First-principles data

| compound | symmetry | case | functional | remark | result |
|---|---|---|---|---|---|
| L21 Ni2MgSn(1 1 0) slab | - | thickness t = 10.8 Å | DFT (PBEsol) | - | electronic DOS in a window of about ±0.2 eV centered on the Fermi energy 0.553 states/eV per atom |
| Zr3Ga2(1 0 0) slab | P4/mbm | thickness t = 3.6 Å | DFT (PBEsol) | - | electronic DOS in a window of about ±0.2 eV centered on the Fermi energy 1.579 states/eV per atom |
| BaAg2As2(1 0 0) slab | I4/mmm | thickness t = 4.5 Å | DFT (PBEsol) | doubtful | electronic DOS in a window of about ±0.2 eV centered on the Fermi energy 0.255 states/eV per atom |
| Ta2WN3 | - | film with its surfaces parallel to the (10-10) planes, ≈9-Å-thick layer, indices in the ordered crystal's lattice basis | DFT (PBEsol) | - | electronic DOS in a window of about ±0.2 eV centered on the Fermi energy 0.444 states/eV per atom |
| AgCuAl2 | P4mm | - | PBE+D3(BJ) | - | electronic DOS in a window of about ±0.2 eV centered on the Fermi energy 0.370 states/eV per atom |
| O1-CoO2 | P-3m1 | - | DFT-LDA | - | electronic DOS in a window of about ±0.2 eV centered on the Fermi energy 0.882 states/eV per atom; average Fermi velocity 1.617 10⁵ m/s; spin polarisation of the electronic states near the Fermi level -43.36 %; highest spin magnetic moment among all atomic sites 0.522 Bohr magnetons |
| dhcp palladium(0001) slab | P63/mmc | thickness t = 15.8 Å | LDA+SOC | - | electronic DOS in a window of about ±0.2 eV centered on the Fermi energy 2.153 states/eV per atom |
| rock-salt thorium monosulfide(1 1 0) slab | - | thickness t = 10.0 Å | r2SCAN+SOC | - | electronic DOS in a window of about ±0.2 eV centered on the Fermi energy 0.869 states/eV per atom |